Calculated properties

## outward migration of phosphorus at Pt(111), 2.1 P atoms/nm², from the most stable subsurface site within 2.15 Å of the surface to the most stable surface site
rev-vdW-DF2 + harmonic transition-state theory results
remark: not checked against measurements; the highest saddle may be that of a move along the surface
decadic logarithm of the 200 °C rate coefficient in s⁻¹: 8.5
decadic logarithm of the 300 °C rate coefficient in s⁻¹: 9.3
decadic logarithm of the 400 °C rate coefficient in s⁻¹: 9.8

## interstitial H in amorphous In-Ga-O with an In/Ga atomic ratio of 1/2, sample #8 (180 atoms), Fermi level at the CBM, relative to ½H2
DD-PBE0 results
remark: a learned potential made the glass; not checked against measurements
minimum formation energy across sites in the -1 charge state, excluding non-hydride configurations at -1: 0.25 eV

## In-Ga-Zn oxide (amorphous, 2:2:1 metal atomic ratio), O atom (neighbours Zn at 2.05 Å (which has 4 O), In at 2.14 Å (6 O), In at 2.15 Å (5 O), In at 2.18 Å (6 O)), quenched sample no. 8, free of defects, convolved with a 1 eV broadening function, energies calibrated on the observed peak of ZnO
r²SCAN with half a core hole results
remark: not checked against measurements; a learned potential made the glass
O K-edge absorption cross section at the 1st of 2 peaks: 0.98 Mb
O K-edge XAS peak cross-section (peak 2 of 2): 1.28 Mb

## interstitial O in amorphous In-Ga-Zn oxide (In:Ga:Zn = 4:1:1), mean over sites
HSE06 (relaxed in HSE06) + transition-state theory with r²SCAN prefactors results
remark: a learned potential made the glass; not checked against measurements; it may sooner change its charge at most sites; a lower hop is often missed
log₁₀ of the minimum-barrier hop rate (per s) of the spare O²⁻ ion, charge -2, at 100 °C: 0.4
log₁₀ of the minimum-barrier hop rate (per s) of the spare O²⁻ ion, charge -2, at 250 °C: 4.1
log₁₀ of the minimum-barrier hop rate (per s) of the spare O²⁻ ion, charge -2, at 400 °C: 6.1

## antipolar orthorhombic (Pbca) Hf0.75Zr0.25O2 with Ca on 6.25% of the cation sites and compensating vacancies on 3.12% of the O sites, stress-free, one quasi-random Hf23Zr7Ca2O62 cell
HSE06 on r²SCAN+rVV10 geometries results
remark: not checked against measurements
relative energy with respect to the ferroelectric Pca2_1 phase: -15.6 meV per formula unit

## H-terminated Si0.5Ge0.5(100)-(2×1) with one H per dimer atom, etch step (*Si)GeH3 + *Ge-H → *Si + *Ge + GeH4(g) (GeH4 leaving, with a neighbour's H; once the site has reacted with 2 H2), scission of the 2.40 Å bond at the Ge with starting bonds Ge-H 1.53, 1.53, 1.54 Å and Ge-Si 2.40 Å, in-plane cell area 1.22 nm²
HSE06-D3(BJ)//r²SCAN+rVV10 results
remark: r2SCAN+rVV10 missed its lab check on barriers; may include the relief of strain in an etched pit; one random arrangement of the alloy
reverse activation barrier with respect to the adsorbed final state: 0.53 eV

## beta-gallium(III) oxide, substitutional Mo on the Ga site, charge +1, spin 1, on the Ga site with 6 O at a mean 2.00 Å, about C1 symmetry, nucleus: Ga with 4 O at 1.82 to 1.87 Å, 3.4 Å from the atom with the most spin
r²SCAN on HSE06 geometries results
remark: the sign means little, as η is near 1
⁶⁹Ga quadrupole coupling constant: -22.2 MHz

## initially bare TiN(100), after adding 8.4 Cl per nm², one impact of a neutral 25 eV Ar atom, at normal incidence, aiming point 0.1 Å from the highest-lying atom (Cl), impact line 0.10 Å from Cl 2.2 Å higher than the top and 0.10 Å from Ti at the top, slab temperature 0 K, depths taken below the host's highest atom, negative above it
r²SCAN molecular dynamics results
remark: one trajectory, not a mean
E_kin of the projectile at 1.2 fs: 25.02 eV
E_kin of the projectile at 7.1 fs: 24.93 eV
E_kin of the projectile at 13.1 fs: 23.79 eV
E_kin of the projectile at 19.4 fs: 17.10 eV
E_kin of the projectile at 26.1 fs: 4.44 eV
E_kin of the projectile at 35.5 fs: 0.26 eV

## amorphous Si2N2O surface bearing 1.7 NH2 groups, 3.4 OH groups and 3.4 NH groups per square nanometer, etch step (*O)SiF3 + HF(g) → *OH + SiF4(g) (HF breaking the last Si-O back bond, with a neighbouring group of the surface as the proton's relay; once the site has reacted with 2 HF; the site also has a dative bond to *NH2), at the Si (initially F 1.64/1.64/1.67 Å, N 1.74 Å, O 1.77 Å) where the 1.77 Å bond breaks, 1.18 nm² cell area
RPBE//r²SCAN+rVV10 results
remark: not checked against measurements; its edge-sharing tetrahedra may be unusually reactive; one patch of a glass that a learned potential made; one site of one small amorphous model; other bonds change too; the reference surface relaxed to a lower form; the surface is metastable, as it has a lower form
energy of the separated products relative to the separated reactants: -1.20 eV
reaction energy before product desorption (relative to isolated reactants): -0.86 eV

## tetragonal ZrSiO4 (zirconium silicate) (space group No. 141), substitutional Y on the Zr site paired with a vacant O site, lowest-energy configuration for each charge state
HSE results
remark: not checked against measurements
formation enthalpy change ΔHf of the defect (q = +1, EF = E_VBM) at -1.5% hydrostatic volumetric strain: 158 meV
formation enthalpy change ΔHf of the defect (q = +1, EF = E_VBM) at +1.5% hydrostatic volumetric strain: -171 meV
formation enthalpy change of the defect in charge state +1 with -2% equibiaxial strain in the (001) plane, Fermi energy at the valence-band edge: 200 meV
formation enthalpy change of the defect in charge state +1 with +2% equibiaxial strain in the (001) plane, Fermi energy at the valence-band edge: -225 meV
formation enthalpy change of the defect in charge state +1 with uniaxial loading along [100] to -1% strain, preferred orientation, Fermi energy at the valence-band edge: -3 meV
formation enthalpy change of the defect in charge state +1 with uniaxial loading along [100] to +1% strain, preferred orientation, Fermi energy at the valence-band edge: -116 meV

## amorphous SiO2 with 4.1 OH per nm², reaction (O)2Ta(NMe2)3* + H2O → (O)2Ta(NMe2)2(OH)* + HNMe2 (co-reactant's ligand exchange; following O-H* + Ta(NMe2)5 → O-Ta(NMe2)4* + HNMe2 and then O-H* + O-Ta(NMe2)4* → (O)2Ta(NMe2)3* + HNMe2; the grafted Ta is bonded to two O of the surface), 1.45 nm² cell
transition-state theory on rev-vdW-DF2//r²SCAN+rVV10 results
remark: r2SCAN+rVV10 missed its lab check on barriers; a higher saddle may lie on the way; one patch of a glass that a learned potential made
log10 k for the surface reaction of the adsorbed reactant (k in s⁻¹, 300 °C): 8.0
log10 k for the surface reaction of the adsorbed reactant (k in s⁻¹, 400 °C): 8.6

## rutile SnO2 (space group P42/mnm), Ga on Sn's site next to interstitial H, charge +1, spin 1/2, about C1 symmetry, nucleus: Sn with 6 O at 2.02 to 2.18 Å, 2.18 Å from the atom with the most spin
HSE results
net unpaired spin inside the atomic Voronoi polyhedron: -0.006 electrons
s-orbital spin population in the atom's PAW sphere: -0.003 electrons
p-projected spin magnetization within the atom's PAW sphere: -0.006 electrons
d contribution to the site's PAW-sphere spin magnetisation: -0.003 electrons
f-orbital spin population in the atom's PAW sphere: 0.001 electrons

## AlN (aluminum nitride), substitutional Ga on the Al site paired with the N self-interstitial, charge +1, spin 1, about Cs symmetry, nucleus: Al with 4 N at 1.84 to 1.88 Å, 2.62 Å from the atom with the most spin, mean of 2 alike
PBEsol on HSE06 geometries results
quadrupole coupling constant CQ(²⁷Al): 12.3 MHz
net unpaired spin inside the atomic Voronoi polyhedron: 0.032 electrons

## the reaction BH2OC(CF3)(CHC(CF3)(O))* → hfac* + BH2* on Rh(100), hfac: hexafluoroacetylacetonate
harmonic transition-state theory on rev-vdW-DF2 results
remark: this method missed its lab check on barriers
log10(k_rev/s⁻¹) at 300 °C, per site at unit coverages: 1.5
log10 of the reaction probability per incident gas molecule at 300 °C: 0.0

## surface step WOCl4* + H* → WOCl3* + HCl* on the Si-terminated (112) surface of tetragonal WSi2 with 7.2 pre-adsorbed H per nm², A = 1.24 nm²
harmonic transition-state theory on r²SCAN+rVV10//rev-vdW-DF2 results
remark: the same calculation in rev-vdW-DF2 missed its lab check on clean surfaces' barriers; the layer rearranges into a higher form than its reference, and a lower one may exist; the barrier may be too high, as the path starts above the reactants' lowest state; the barrier may be too low, as DFT didn't follow the whole path; DFT didn't follow the whole path; may be too fast, as any rise to the separated fragments isn't counted; further bonds break past the saddle
log10 of the forward rate constant in site⁻¹ s⁻¹ at 200 °C and unit coverages: -9.2
log10 of the forward rate constant in site⁻¹ s⁻¹ at 300 °C and unit coverages: -5.3
log10 of the forward rate constant in site⁻¹ s⁻¹ at 400 °C and unit coverages: -2.5

## 4H-silicon carbide (space group No. 186), substitutional Tc on the Si site, 4H polytype, charge 0, spin 1/2, on the quasi-cubic site of Si, about C1 symmetry, nucleus: Si with 4 C at 1.88 to 1.90 Å, 3.02 Å from the atom with the most spin
HSE results
remark: the isotropic part lacks core polarization
²⁹Si isotropic hf coupling (Axx + Ayy + Azz)/3: -49.1 MHz
anisotropic part b of the silicon-29 hyperfine interaction (where A∥ = a + 2b): -3.49 MHz

## oxygen interstitial (O_i) in a-InGaZnO4 quenched at a rate of 270 K/ps, site whose q = 0 relaxed structure is a peroxide, cation distances 1.94 Å (Zn) and 1.98 Å (Zn) for one O, 1.93 Å (Zn) and 2.15 Å (In) for the other
HISS results
remark: a learned potential made the glass; not checked against measurements, and a related check on crystals missed; a single hole may be bound too weakly; one site in one model; includes a lasting rearrangement of the glass
(-/2-) thermodynamic transition level below the conduction band edge: 1.29 eV
(-/2-) thermodynamic transition level above the valence band edge: 1.95 eV

## surface reaction CNH_ads → NH_ads + C_ads at the Al/Ru-terminated (110) surface of RuAl
rev-vdW-DF2 results
remark: this method missed its lab check
transition-state energy relative to the adsorbed reactant: 0.98 eV

## reaction Al(CH3CH(CH2)CH3)2(CH3O)* → Al(CH3CH(CH2)CH3)2* + CH3O* on Al-terminated D023-ZrAl3(110)
r²SCAN+rVV10//rev-vdW-DF2 results
remark: this method puts whole depositions too far uphill
reaction energy for separately adsorbed reactants and products: 0.14 eV

## cubic RuSi (ruthenium monosilicide) (space group No. 221), substitutional Ca on the Ru site, rich limits from the elemental reference phases or the onset of spontaneous vacancy formation, neglecting secondary compound phases
RPBE on r²SCAN geometries results
remark: not checked against measurements; may not be converged with the cell's size
heat of solution of bulk calcium at the Ru-rich limit: 3.31 eV
heat of solution of bulk calcium at the Si-rich limit: 2.84 eV

## LaCl2(NiPr2)⁺ → LaCl2 + NiPr2⁺ (rearranged), gas phase
ωB97M-V//ωB97X-D3(BJ) results
remark: not checked against measurements
dissociation energy D_0: 1.19 eV

## baddeleyite (zirconium dioxide), substitutional Cl on the O site paired with substitutional Si on the Zr site, charge 0, spin 1/2, on the O site with 3 Zr at a mean 2.09 Å, about C1 symmetry, nucleus: Zr with 7 O at 2.07 to 2.27 Å, 3.18 Å from the atom with the most spin
r²SCAN on HSE06 geometries results
remark: hardly checked against measurements for such a metal; this charge is never the stable one; much of the isotropic part may be the PAW potential's error; the isotropic part is numerically unsure by about 3 MHz; the orbital term is left out, and may be large; the isotropic part lacks core polarization; in a test radical the isotropic part was over 25% off the all-electron value
a_iso(⁹¹Zr): 29.0 MHz

## In-Ga-Zn oxide (amorphous, 1:4:1 metal atomic ratio), In atom (bonded to 5 O; to 4 O without the defect; 1.85 Å from the defect) at an O vacancy (charge +2; the missing O was bonded to 1 In and 2 Ga; nearest metals In at 1.8 Å, Ga at 2.2 Å, Ga at 2.5 Å, In at 3.2 Å and Ga at 3.5 Å)
HSE06 on r²SCAN geometries results
remark: such values missed their lab check, which had only other elements; a learned potential made the glass; includes a lasting rearrangement of the glass; the sign means little, as η is near 1
¹¹⁵In NMR quadrupolar coupling parameter C_Q: 109 MHz

## zinc-blende GaAs (space group F-43m), Be on Ga's site next to N on As's site, charge -1, C3v symmetry, local vibrational mode: the highest of 4, shared by the defect's N and Be
r²SCAN results
kinetic energy distribution (KED) fraction for the N atom in the defect: 0.58
kinetic energy distribution (KED) fraction for the Be atom in the defect: 0.41
angle between ⟨111⟩ and the displacement of the defect N atom: 0 degrees